Calculations on AB-type thermal ALD of Mo on Mo(110) (A = MoH2(EtCp)2, B = (CH3)3CNH2) (doses: 10 Pa for 2 s then 100 Pa for 10 s, with 5 s purges) with a mean-field microkinetic model on RPBE//rev-vdW-DF2 (worse than guessing on published processes) (remark: this model missed its lab check; the precursor already loosens a ligand as it lands; the model has no sink for the precursor's carbon, so any that stays limits growth; no growth of Mo, with solid C favoured; that may be false, as this functional puts deposition too far uphill; the precursor alone deposits more if its residues can form a compound) yield a net growth per cycle (GPC) of Mo at 300 °C of 0.00 atoms/nm² and a net growth per cycle (GPC) of Mo at 400 °C of 0.00 atoms/nm².